Relaxed structures from a DFT study of Cu substituting for Si at the coincidence interface of Pnma NiSi(010) with Ta-terminated WC-type TaN(0001)

They can include metastable forms and reference structures, such as a clean host or a free molecule. Learned potentials proposed many of the starting structures, and made any amorphous part.

A slab (CuN57Ni72Si71Ta76), relaxed in r2SCAN with the first 58 atoms held:
277
Lattice="5.1101 5.5699 0 -15.3303 11.1397 0 0 0 34.4" pbc="T T F"
N -0.074 0.085 13.691
N -1.903 2.437 13.698
N 1.021 2.714 13.693
N -3.801 4.75 13.738
N -0.84 5.051 13.725
N 2.139 5.364 13.677
N 0.242 7.666 13.691
N -10.554 9.184 13.733
N -7.588 9.476 13.725
N -4.634 9.766 13.745
N -12.416 11.509 13.699
N -9.488 11.824 13.68
N -6.497 12.125 13.7
N -11.359 14.149 13.678
N -8.415 14.457 13.674
N -8.675 6.841 13.757
N -5.695 7.109 13.754
N -2.747 7.384 13.77
N -1.7 10.045 13.775
Ta 0.819 4.392 15.137
Ta 1.862 7.042 15.098
Ta -7.904 11.197 15.1
Ta -12.706 13.131 15.128
Ta -9.766 13.466 15.105
Ta -6.839 13.784 15.136
Ta -0.34 1.745 15.156
Ta -2.147 4.115 15.248
Ta 3.726 4.629 15.182
Ta -7.13 6.185 15.24
Ta -4.139 6.348 15.224
Ta -1.116 6.737 15.195
Ta -8.928 8.512 15.241
Ta -5.986 8.781 15.188
Ta -3.072 9.076 15.245
Ta -0.087 9.301 15.15
Ta -13.846 10.562 15.159
Ta -10.824 10.837 15.226
Ta -4.951 11.445 15.183
Si 2.403 5.701 17.246
Ni -6.505 12.171 17.19
Ni 1.123 1.718 17.268
Si -0.159 3.743 17.339
Ni 0.737 7.537 17.307
Si -10.601 8.76 17.346
Si -7.922 10.109 17.319
Si -12.514 11.301 17.301
Si -9.82 14.911 17.269
Ni -1.857 2.303 17.388
Si -2.525 5.937 17.367
Si -5.017 9.732 17.426
Si -2.6 10.581 17.409
Ni -8.991 12.522 17.361
Ni -11.563 13.456 17.361
Si -5.064 4.278 17.529
Ni -9.11 6.964 17.486
Ni -4.237 7.472 17.526
Ni -6.747 7.99 17.485
Ni -1.676 8.162 17.463
Ta -0.317 1.745 6.504
Ta -5.16 3.797 6.535
Ta -2.203 4.093 6.522
Ta 0.757 4.384 6.508
Ta 3.72 4.674 6.5
Ta -7.036 6.135 6.544
Ta -4.082 6.433 6.542
Ta -1.127 6.73 6.529
Ta 1.832 7.024 6.513
Ta -8.913 8.476 6.529
Ta -5.958 8.771 6.54
Ta -3.004 9.069 6.544
Ta -13.758 10.533 6.501
Ta -10.797 10.822 6.509
Ta -7.837 11.113 6.519
Ta -4.88 11.408 6.535
Ta -12.685 13.173 6.5
Ta -9.722 13.462 6.502
Ta -6.761 13.753 6.514
N -0.048 0.083 7.969
N -1.935 2.432 7.981
N 1.026 2.723 7.971
N -3.819 4.775 8.005
N -0.861 5.069 7.99
N 2.1 5.362 7.974
N -8.652 6.82 8.007
N -5.698 7.114 8.014
N -2.743 7.412 8.011
N 0.214 7.707 7.996
N -10.532 9.165 7.986
N -7.575 9.456 7.999
N -4.619 9.752 8.011
N -1.666 10.049 8.014
N -12.418 11.513 7.971
N -9.458 11.803 7.977
N -6.498 12.096 7.99
N -11.344 14.153 7.967
N -8.382 14.444 7.972
Ta -0.329 1.746 9.38
Ta -5.173 3.797 9.415
Ta -2.214 4.091 9.402
Ta 0.746 4.385 9.385
Ta 3.705 4.677 9.376
Ta -7.054 6.139 9.427
Ta -4.097 6.434 9.424
Ta -1.139 6.729 9.409
Ta 1.821 7.023 9.388
Ta -8.934 8.484 9.41
Ta -5.976 8.777 9.42
Ta -3.021 9.071 9.427
Ta -13.776 10.539 9.378
Ta -10.817 10.83 9.388
Ta -7.858 11.123 9.395
Ta -4.9 11.416 9.414
Ta -12.701 13.177 9.376
Ta -9.742 13.469 9.376
Ta -6.782 13.762 9.39
N -0.055 0.083 10.825
N -1.933 2.433 10.835
N 1.021 2.723 10.825
N 2.099 5.359 10.825
N -10.544 9.173 10.845
N -12.426 11.514 10.828
N -9.472 11.806 10.831
N -6.507 12.104 10.843
N -11.352 14.155 10.82
N -8.392 14.45 10.824
N -3.821 4.771 10.867
N -0.863 5.066 10.851
N -8.66 6.827 10.871
N -5.705 7.114 10.878
N -2.748 7.409 10.877
N 0.211 7.704 10.851
N -7.586 9.46 10.856
N -4.627 9.754 10.873
N -1.673 10.047 10.881
Ta -0.326 1.746 12.269
Ta -5.168 3.787 12.303
Ta -2.205 4.087 12.304
Ta 0.755 4.381 12.273
Ta 3.706 4.676 12.267
Ta -7.055 6.138 12.331
Ta -4.094 6.426 12.326
Ta -1.135 6.72 12.303
Ta 1.833 7.02 12.264
Ta -8.935 8.492 12.311
Ta -5.978 8.777 12.313
Ta -3.019 9.065 12.332
Ta -13.778 10.54 12.27
Ta -10.822 10.831 12.289
Ta -7.861 11.127 12.272
Ta -4.901 11.421 12.305
Ta -12.703 13.176 12.261
Ta -9.748 13.473 12.254
Ta -6.784 13.772 12.279
Si -0.545 1.053 18.803
Ni 3.728 4.474 18.803
Si 2.02 2.976 18.875
Ni -14.127 10.654 18.909
Si -7.935 13.862 18.866
Si -3.3 3.031 19.012
Ni -1.587 4.534 19.005
Ni 0.967 5.111 18.955
Si -0.667 6.734 18.993
Ni -11.554 10.012 19.029
Si -10.635 12.144 18.974
Ni -4.057 5.281 19.213
Si -5.771 6.775 19.164
Si -8.233 8.349 19.191
Si -3.16 8.532 19.222
Ni -6.534 10.003 19.183
Si -5.618 12.19 19.24
Ni -1.456 10.083 19.287
Ni -9.001 10.609 19.262
Ni -3.975 10.69 19.326
Ni 1.032 1.657 20.543
Ni -1.577 2.327 20.516
Si 2.68 5.703 20.509
Ni -11.701 13.505 20.528
Si -10.006 14.999 20.545
Si 0.105 3.83 20.598
Si -12.577 11.312 20.609
Ni 0.983 7.249 20.679
Ni -9.129 12.817 20.682
Si -4.965 3.887 20.848
Si -2.41 5.781 20.775
Ni -1.545 7.945 20.822
Si -10.066 9.376 20.777
Si -7.454 11.27 20.847
Ni -6.629 13.47 20.817
Si -7.488 5.746 20.942
Ni -9.191 7.215 20.934
Ni -4.112 7.266 20.897
Si -4.99 9.442 20.922
Ni -6.649 7.919 20.95
Si -0.589 1.07 22.189
Si 1.999 2.931 22.192
Ni 3.673 4.455 22.186
Ni -14.216 10.728 22.245
Si -3.109 2.925 22.325
Ni -1.436 4.443 22.326
Ni 1.109 5.115 22.256
Si -10.803 12.248 22.268
Si -8.264 14.134 22.341
Si -0.56 6.64 22.408
Ni -11.678 10.054 22.364
Ni -9.125 10.713 22.387
Ni -3.987 5.131 22.495
Si -3.116 8.52 22.541
Si -5.702 12.202 22.532
Si -5.678 6.641 22.596
Si -8.236 8.527 22.567
Ni -6.551 10.026 22.598
Ni -1.429 10.026 22.578
Ni -4 10.692 22.599
Ni 1.016 1.681 23.87
Ni -1.49 2.306 23.905
Si 0.176 3.84 23.939
Si 2.717 5.656 23.909
Ni -11.781 13.524 23.894
Ni 1.078 7.204 23.999
Si -12.624 11.342 23.992
Ni -9.243 12.872 23.961
Si -10.094 15.079 23.953
Si -2.348 5.721 24.081
Ni -1.463 7.91 24.144
Si -10.137 9.472 24.062
Si -7.597 11.349 24.147
Ni -6.699 13.54 24.096
Si -4.881 3.847 24.194
Ni -9.222 7.242 24.184
Ni -4.036 7.223 24.205
Si -7.509 5.697 24.305
Ni -6.637 7.887 24.281
Si -4.965 9.419 24.283
Si -0.611 0.979 25.534
Ni 3.611 4.4 25.535
Si -2.906 2.832 25.62
Ni -1.324 4.469 25.618
Ni 1.155 5.042 25.59
Ni -14.174 10.759 25.596
Si -10.782 12.459 25.642
Si -8.335 14.191 25.65
Si 1.93 2.817 25.672
Ni -11.717 10.164 25.742
Ni -9.22 10.768 25.675
Si -0.412 6.615 25.773
Si -3.032 8.559 25.798
Si -8.374 8.658 25.773
Ni -6.645 10.082 25.794
Si -5.797 12.247 25.774
Ni -3.874 5.034 25.9
Si -5.592 6.55 25.908
Ni -1.296 9.986 25.945
Ni -4.07 10.744 25.916
Ni 0.786 1.545 27.239
Ni 1.452 7.021 27.226
Ni -6.756 7.96 27.159
Ni -3.972 7.251 27.308
Ni -9.348 7.386 27.302
Ni -6.876 13.552 27.275
Ni -11.776 13.723 27.324
Si 0.062 3.703 27.388
Si -2.232 5.776 27.448
Ni -1.38 7.807 27.356
Si -12.655 11.524 27.37
Si -4.691 3.515 27.485
Si -7.571 5.974 27.499
Si -10.214 9.441 27.465
Si 2.375 4.779 27.564
Si -5.091 9.278 27.589
Si -8.093 11.575 27.603
Ni -2.374 3.578 27.72
Ni -10.382 11.638 27.723
Cu -10.497 15.942 27.743
Ni -5.94 11.282 27.845
Si -9.433 13.768 27.767
Si -1.435 1.454 27.869
Ni -2.953 9.498 27.889

A slab (CuN57Ni72Si71Ta76), relaxed in r2SCAN with the first 58 atoms held:
277
Lattice="5.1101 5.5699 0 -15.3303 11.1397 0 0 0 34.4" pbc="T T F"
N -0.074 0.085 13.691
N -1.903 2.437 13.698
N 1.021 2.714 13.693
N -3.801 4.75 13.738
N -0.84 5.051 13.725
N 2.139 5.364 13.677
N 0.242 7.666 13.691
N -10.554 9.184 13.733
N -7.588 9.476 13.725
N -4.634 9.766 13.745
N -12.416 11.509 13.699
N -9.488 11.824 13.68
N -6.497 12.125 13.7
N -11.359 14.149 13.678
N -8.415 14.457 13.674
N -8.675 6.841 13.757
N -5.695 7.109 13.754
N -2.747 7.384 13.77
N -1.7 10.045 13.775
Ta 0.819 4.392 15.137
Ta 1.862 7.042 15.098
Ta -7.904 11.197 15.1
Ta -12.706 13.131 15.128
Ta -9.766 13.466 15.105
Ta -6.839 13.784 15.136
Ta -0.34 1.745 15.156
Ta -2.147 4.115 15.248
Ta 3.726 4.629 15.182
Ta -7.13 6.185 15.24
Ta -4.139 6.348 15.224
Ta -1.116 6.737 15.195
Ta -8.928 8.512 15.241
Ta -5.986 8.781 15.188
Ta -3.072 9.076 15.245
Ta -0.087 9.301 15.15
Ta -13.846 10.562 15.159
Ta -10.824 10.837 15.226
Ta -4.951 11.445 15.183
Si 2.403 5.701 17.246
Ni -6.505 12.171 17.19
Ni 1.123 1.718 17.268
Si -0.159 3.743 17.339
Ni 0.737 7.537 17.307
Si -10.601 8.76 17.346
Si -7.922 10.109 17.319
Si -12.514 11.301 17.301
Si -9.82 14.911 17.269
Ni -1.857 2.303 17.388
Si -2.525 5.937 17.367
Si -5.017 9.732 17.426
Si -2.6 10.581 17.409
Ni -8.991 12.522 17.361
Ni -11.563 13.456 17.361
Si -5.064 4.278 17.529
Ni -9.11 6.964 17.486
Ni -4.237 7.472 17.526
Ni -6.747 7.99 17.485
Ni -1.676 8.162 17.463
Cu -5.53 5.474 4.608
Ta -0.314 1.742 6.504
Ta -5.158 3.77 6.528
Ta -2.194 4.084 6.518
Ta 0.757 4.381 6.509
Ta 3.718 4.675 6.5
Ta -7.08 6.155 6.536
Ta -4.068 6.442 6.533
Ta -1.132 6.731 6.537
Ta 1.825 7.019 6.516
Ta -8.915 8.479 6.534
Ta -5.959 8.779 6.53
Ta -3.012 9.064 6.535
Ta -13.758 10.534 6.502
Ta -10.793 10.825 6.509
Ta -7.834 11.117 6.519
Ta -4.883 11.413 6.539
Ta -12.682 13.172 6.501
Ta -9.721 13.465 6.503
Ta -6.762 13.758 6.514
N -0.048 0.082 7.969
N -1.933 2.429 7.98
N 1.026 2.721 7.972
N -3.813 4.77 7.997
N -0.859 5.065 7.99
N 2.101 5.359 7.976
N -8.666 6.829 8.013
N -5.701 7.119 8.003
N -2.733 7.415 8.011
N 0.219 7.693 8.002
N -10.533 9.168 7.987
N -7.578 9.462 7.998
N -4.624 9.753 8.006
N -1.669 10.047 8.002
N -12.417 11.513 7.971
N -9.458 11.806 7.978
N -6.499 12.098 7.992
N -11.344 14.153 7.967
N -8.382 14.445 7.973
Ta -0.329 1.745 9.381
Ta -5.172 3.796 9.411
Ta -2.214 4.09 9.402
Ta 0.746 4.383 9.386
Ta 3.706 4.676 9.377
Ta -7.053 6.139 9.423
Ta -4.096 6.433 9.42
Ta -1.138 6.727 9.412
Ta 1.823 7.021 9.39
Ta -8.935 8.487 9.413
Ta -5.976 8.775 9.418
Ta -3.019 9.072 9.425
Ta -13.776 10.539 9.379
Ta -10.818 10.832 9.388
Ta -7.858 11.124 9.396
Ta -4.901 11.416 9.417
Ta -12.701 13.177 9.377
Ta -9.742 13.47 9.377
Ta -6.782 13.764 9.391
N -0.054 0.083 10.825
N -1.932 2.432 10.836
N 1.022 2.722 10.826
N 2.1 5.358 10.826
N -10.544 9.174 10.846
N -12.426 11.514 10.829
N -9.472 11.807 10.832
N -6.507 12.105 10.844
N -11.352 14.155 10.821
N -8.392 14.451 10.825
N -3.821 4.771 10.864
N -0.863 5.065 10.851
N -8.66 6.827 10.871
N -5.705 7.113 10.874
N -2.748 7.409 10.875
N 0.212 7.704 10.851
N -7.586 9.461 10.856
N -4.627 9.754 10.871
N -1.673 10.048 10.877
Ta -0.326 1.746 12.269
Ta -5.168 3.788 12.301
Ta -2.205 4.087 12.304
Ta 0.755 4.381 12.274
Ta 3.706 4.676 12.267
Ta -7.055 6.138 12.329
Ta -4.094 6.426 12.324
Ta -1.135 6.72 12.303
Ta 1.833 7.02 12.265
Ta -8.935 8.492 12.312
Ta -5.978 8.777 12.312
Ta -3.019 9.065 12.331
Ta -13.778 10.54 12.27
Ta -10.822 10.831 12.289
Ta -7.861 11.127 12.273
Ta -4.901 11.421 12.306
Ta -12.703 13.176 12.262
Ta -9.748 13.474 12.254
Ta -6.784 13.772 12.28
Si -0.544 1.055 18.805
Ni 3.729 4.475 18.803
Si 2.022 2.975 18.876
Ni -14.127 10.654 18.909
Si -7.941 13.863 18.87
Si -3.298 3.031 19.012
Ni -1.585 4.534 19.005
Ni 0.97 5.112 18.956
Si -0.665 6.733 18.993
Ni -11.557 10.011 19.028
Si -10.637 12.145 18.976
Ni -4.056 5.281 19.212
Si -5.772 6.773 19.163
Si -8.236 8.348 19.19
Si -3.159 8.532 19.222
Ni -6.537 10.001 19.184
Si -5.62 12.188 19.241
Ni -1.455 10.083 19.287
Ni -9.004 10.607 19.262
Ni -3.976 10.688 19.325
Ni 1.035 1.659 20.545
Ni -1.572 2.329 20.519
Si 2.686 5.704 20.511
Ni -11.701 13.505 20.531
Si -10.007 15.002 20.548
Si 0.109 3.832 20.6
Si -12.58 11.31 20.611
Ni 0.988 7.25 20.679
Ni -9.133 12.816 20.686
Si -4.962 3.886 20.847
Si -2.408 5.78 20.776
Ni -1.543 7.944 20.823
Si -10.071 9.374 20.775
Si -7.458 11.269 20.847
Ni -6.633 13.469 20.818
Si -7.49 5.745 20.94
Ni -9.195 7.213 20.934
Ni -4.112 7.263 20.895
Ni -6.652 7.918 20.948
Si -4.992 9.439 20.921
Si -0.582 1.074 22.193
Si 2.002 2.935 22.196
Ni 3.679 4.459 22.193
Si -3.103 2.927 22.323
Ni -1.429 4.444 22.328
Ni 1.118 5.119 22.256
Ni -14.215 10.728 22.255
Si -10.809 12.245 22.269
Si -8.267 14.133 22.343
Si -0.554 6.639 22.405
Ni -11.681 10.053 22.368
Ni -9.13 10.708 22.384
Ni -3.986 5.131 22.494
Si -3.119 8.519 22.539
Si -5.709 12.199 22.532
Si -5.68 6.639 22.593
Si -8.24 8.524 22.566
Ni -6.556 10.023 22.596
Ni -1.43 10.025 22.574
Ni -4.004 10.689 22.595
Ni 1.02 1.694 23.879
Ni -1.478 2.309 23.905
Si 0.186 3.852 23.946
Si 2.732 5.659 23.92
Ni -11.779 13.527 23.895
Ni 1.086 7.205 23.991
Si -12.637 11.341 23.999
Ni -9.249 12.867 23.954
Si -10.095 15.085 23.97
Si -2.347 5.724 24.074
Ni -1.464 7.91 24.136
Si -10.145 9.463 24.059
Si -7.605 11.343 24.144
Ni -6.708 13.532 24.103
Si -4.877 3.841 24.189
Ni -9.227 7.236 24.181
Ni -4.039 7.219 24.202
Si -7.513 5.693 24.3
Ni -6.642 7.884 24.278
Si -4.97 9.415 24.278
Si -0.602 0.985 25.554
Si -2.898 2.824 25.618
Ni 3.636 4.418 25.563
Ni -1.326 4.471 25.609
Ni 1.168 5.065 25.596
Ni -14.174 10.76 25.618
Si -10.8 12.435 25.628
Si -8.353 14.197 25.643
Si 1.957 2.85 25.666
Ni -11.725 10.145 25.735
Ni -9.229 10.757 25.672
Si -0.406 6.623 25.766
Si -8.383 8.643 25.774
Si -3.036 8.558 25.791
Ni -6.661 10.073 25.796
Si -5.803 12.23 25.772
Ni -3.873 5.037 25.886
Si -5.596 6.545 25.899
Ni -1.297 9.982 25.935
Ni -4.073 10.732 25.91
Ni 0.8 1.609 27.212
Ni 1.453 7.035 27.231
Ni -6.76 7.949 27.157
Ni -3.975 7.246 27.299
Ni -9.347 7.353 27.293
Ni -1.382 7.818 27.344
Ni -6.909 13.514 27.273
Ni -11.751 13.697 27.317
Si 0.086 3.758 27.382
Si -2.222 5.791 27.429
Si -12.674 11.536 27.353
Si -4.693 3.52 27.47
Si -7.562 5.959 27.495
Si -10.233 9.386 27.457
Si 2.428 4.767 27.574
Si -5.091 9.261 27.583
Si -8.08 11.484 27.604
Ni -2.391 3.606 27.708
Ni -10.406 11.567 27.707
Si -9.416 13.624 27.71
Si -1.433 1.512 27.832
Ni -2.959 9.491 27.891
Ni -5.925 11.259 27.853

A slab (CuN57Ni72Si71Ta76), relaxed in r2SCAN with the first 58 atoms held:
277
Lattice="5.1101 5.5699 0 -15.3303 11.1397 0 0 0 34.4" pbc="T T F"
N -0.074 0.085 13.691
N -1.903 2.437 13.698
N 1.021 2.714 13.693
N -3.801 4.75 13.738
N -0.84 5.051 13.725
N 2.139 5.364 13.677
N 0.242 7.666 13.691
N -10.554 9.184 13.733
N -7.588 9.476 13.725
N -4.634 9.766 13.745
N -12.416 11.509 13.699
N -9.488 11.824 13.68
N -6.497 12.125 13.7
N -11.359 14.149 13.678
N -8.415 14.457 13.674
N -8.675 6.841 13.757
N -5.695 7.109 13.754
N -2.747 7.384 13.77
N -1.7 10.045 13.775
Ta 0.819 4.392 15.137
Ta 1.862 7.042 15.098
Ta -7.904 11.197 15.1
Ta -12.706 13.131 15.128
Ta -9.766 13.466 15.105
Ta -6.839 13.784 15.136
Ta -0.34 1.745 15.156
Ta -2.147 4.115 15.248
Ta 3.726 4.629 15.182
Ta -7.13 6.185 15.24
Ta -4.139 6.348 15.224
Ta -1.116 6.737 15.195
Ta -8.928 8.512 15.241
Ta -5.986 8.781 15.188
Ta -3.072 9.076 15.245
Ta -0.087 9.301 15.15
Ta -13.846 10.562 15.159
Ta -10.824 10.837 15.226
Ta -4.951 11.445 15.183
Si 2.403 5.701 17.246
Ni -6.505 12.171 17.19
Ni 1.123 1.718 17.268
Si -0.159 3.743 17.339
Ni 0.737 7.537 17.307
Si -10.601 8.76 17.346
Si -7.922 10.109 17.319
Si -12.514 11.301 17.301
Si -9.82 14.911 17.269
Ni -1.857 2.303 17.388
Si -2.525 5.937 17.367
Si -5.017 9.732 17.426
Si -2.6 10.581 17.409
Ni -8.991 12.522 17.361
Ni -11.563 13.456 17.361
Si -5.064 4.278 17.529
Ni -9.11 6.964 17.486
Ni -4.237 7.472 17.526
Ni -6.747 7.99 17.485
Ni -1.676 8.162 17.463
Ta -0.317 1.745 6.504
Ta -5.16 3.797 6.535
Ta -2.203 4.093 6.522
Ta 0.757 4.385 6.508
Ta 3.72 4.674 6.5
Ta -7.036 6.136 6.544
Ta -4.082 6.434 6.542
Ta -1.127 6.73 6.529
Ta 1.832 7.024 6.513
Ta -8.913 8.476 6.529
Ta -5.958 8.771 6.54
Ta -3.004 9.069 6.544
Ta -13.758 10.533 6.501
Ta -10.796 10.822 6.509
Ta -7.837 11.113 6.519
Ta -4.88 11.408 6.535
Ta -12.685 13.173 6.5
Ta -9.722 13.462 6.502
Ta -6.761 13.753 6.514
N -0.048 0.083 7.969
N -1.935 2.432 7.981
N 1.026 2.723 7.971
N -3.819 4.775 8.005
N -0.861 5.069 7.99
N 2.1 5.362 7.974
N -8.652 6.82 8.007
N -5.698 7.114 8.014
N -2.743 7.412 8.011
N 0.214 7.707 7.996
N -10.532 9.165 7.986
N -7.575 9.456 7.999
N -4.619 9.752 8.011
N -1.666 10.049 8.014
N -12.418 11.513 7.971
N -9.458 11.803 7.977
N -6.498 12.096 7.99
N -11.344 14.153 7.967
N -8.382 14.444 7.972
Ta -0.329 1.746 9.38
Ta -5.173 3.797 9.415
Ta -2.214 4.091 9.402
Ta 0.746 4.385 9.385
Ta 3.705 4.677 9.376
Ta -7.054 6.139 9.427
Ta -4.097 6.434 9.424
Ta -1.139 6.729 9.409
Ta 1.821 7.023 9.388
Ta -8.934 8.484 9.41
Ta -5.976 8.777 9.421
Ta -3.021 9.071 9.427
Ta -13.776 10.539 9.378
Ta -10.817 10.83 9.388
Ta -7.858 11.123 9.395
Ta -4.899 11.416 9.414
Ta -12.701 13.177 9.376
Ta -9.742 13.469 9.376
Ta -6.782 13.762 9.39
N -0.055 0.083 10.825
N -1.933 2.433 10.835
N 1.021 2.723 10.825
N 2.099 5.359 10.825
N -10.544 9.173 10.845
N -12.426 11.514 10.828
N -9.472 11.806 10.831
N -6.507 12.104 10.843
N -11.352 14.155 10.82
N -8.392 14.45 10.824
N -3.821 4.771 10.867
N -0.863 5.066 10.851
N -8.66 6.827 10.871
N -5.705 7.114 10.878
N -2.748 7.409 10.877
N 0.211 7.704 10.851
N -7.586 9.46 10.856
N -4.627 9.754 10.873
N -1.673 10.047 10.881
Ta -0.326 1.747 12.269
Ta -5.168 3.787 12.303
Ta -2.205 4.087 12.304
Ta 0.755 4.381 12.273
Ta 3.706 4.676 12.267
Ta -7.055 6.138 12.331
Ta -4.093 6.426 12.326
Ta -1.135 6.72 12.303
Ta 1.833 7.02 12.264
Ta -8.935 8.492 12.311
Ta -5.978 8.777 12.313
Ta -3.019 9.066 12.332
Ta -13.778 10.54 12.27
Ta -10.822 10.831 12.289
Ta -7.861 11.127 12.272
Ta -4.901 11.421 12.305
Ta -12.703 13.177 12.261
Ta -9.748 13.473 12.254
Ta -6.784 13.772 12.279
Si -0.544 1.057 18.809
Ni 3.729 4.475 18.808
Si 2.024 2.975 18.876
Ni -14.125 10.658 18.909
Si -7.919 13.858 18.856
Si -3.297 3.025 19.015
Ni -1.586 4.531 19.009
Ni 0.969 5.109 18.958
Si -0.668 6.731 18.994
Ni -11.552 10.017 19.028
Si -10.637 12.152 18.977
Ni -4.057 5.275 19.215
Si -5.768 6.77 19.161
Si -8.238 8.354 19.186
Si -3.162 8.526 19.224
Ni -6.535 10.001 19.183
Si -5.618 12.187 19.239
Ni -1.458 10.079 19.286
Ni -9.003 10.613 19.256
Ni -3.975 10.686 19.324
Ni 1.039 1.661 20.544
Ni -1.573 2.328 20.527
Si 2.681 5.702 20.516
Ni -11.697 13.51 20.543
Si -10.001 15.005 20.549
Si 0.109 3.831 20.608
Si -12.57 11.319 20.608
Ni 0.981 7.244 20.682
Ni -9.125 12.824 20.676
Si -4.973 3.88 20.846
Si -2.411 5.771 20.782
Ni -1.55 7.937 20.825
Si -10.06 9.382 20.776
Si -7.458 11.274 20.841
Ni -6.624 13.473 20.814
Si -7.491 5.743 20.938
Ni -9.192 7.217 20.93
Ni -4.115 7.258 20.9
Ni -6.654 7.917 20.94
Si -4.99 9.434 20.917
Si -0.57 1.076 22.195
Si 2 2.924 22.215
Ni 3.678 4.455 22.193
Ni -14.201 10.737 22.246
Si -3.118 2.927 22.322
Ni -1.436 4.44 22.343
Ni 1.112 5.11 22.267
Si -10.79 12.266 22.282
Si -8.248 14.134 22.341
Si -0.567 6.631 22.412
Ni -11.666 10.063 22.359
Ni -9.121 10.722 22.391
Ni -4 5.124 22.493
Si -3.122 8.513 22.544
Si -5.704 12.2 22.524
Si -5.691 6.638 22.59
Si -8.239 8.53 22.561
Ni -6.556 10.025 22.584
Ni -1.438 10.02 22.575
Ni -4.006 10.689 22.592
Ni 1.037 1.69 23.924
Ni -1.493 2.315 23.889
Si 2.737 5.667 23.9
Ni -11.774 13.537 23.922
Si -10.073 15.065 23.919
Si 0.2 3.828 23.962
Ni 1.074 7.194 23.988
Si -12.589 11.362 23.986
Ni -9.221 12.883 23.982
Si -2.381 5.709 24.083
Si -10.135 9.48 24.064
Si -7.58 11.344 24.148
Ni -6.685 13.538 24.096
Si -4.898 3.832 24.195
Ni -9.23 7.244 24.175
Ni -4.056 7.213 24.198
Ni -1.476 7.888 24.151
Si -7.525 5.702 24.288
Ni -6.65 7.888 24.278
Si -4.982 9.419 24.274
Si -0.618 1.039 25.526
Ni -14.191 10.766 25.549
Si -2.936 2.797 25.625
Ni -1.366 4.429 25.555
Ni 3.678 4.422 25.552
Ni 1.211 5.055 25.561
Ni -9.2 10.763 25.676
Si -10.735 12.466 25.654
Si -8.3 14.208 25.664
Si 1.877 2.837 25.822
Si -0.397 6.551 25.755
Si -3.072 8.55 25.788
Si -8.377 8.652 25.768
Ni -6.645 10.08 25.817
Ni -11.708 10.188 25.758
Si -5.793 12.246 25.784
Ni -3.915 5.025 25.893
Si -5.61 6.546 25.907
Ni -1.345 9.989 25.922
Ni -4.068 10.73 25.909
Ni -6.769 7.949 27.167
Ni 0.761 1.308 27.341
Ni 1.415 6.978 27.263
Ni -3.956 7.212 27.302
Ni -9.347 7.398 27.307
Ni -1.424 7.777 27.277
Ni -6.866 13.551 27.311
Ni -11.649 13.777 27.312
Si -2.151 5.719 27.391
Si -12.539 11.61 27.355
Si -4.817 3.522 27.461
Cu 0.077 3.771 27.479
Si 2.419 4.84 27.531
Si -7.595 5.966 27.518
Si -10.205 9.454 27.488
Si -10.346 15.856 27.519
Si -5.076 9.232 27.59
Si -8.006 11.492 27.576
Ni -2.621 3.63 27.714
Si -1.422 1.776 27.763
Ni -10.293 11.664 27.765
Ni -2.947 9.479 27.901
Ni -5.859 11.258 27.864
Si -9.254 13.695 27.853
